First-principles data

We ran r²SCAN on PtTeCl2 (P21/m) and found that its calculated widest gap near the Fermi level is 1.628 eV and its calculated gap between filled and empty levels is 1.628 eV. When a neutral oxygen vacancy (next to 2 Hf and 1 Nb) in HfNbO4 (P-421m) (24-atom host supercell) is calculated with r2SCAN+D3(BJ), the density of states within about 0.4 eV of the Fermi level is 0.392 states/eV per atom.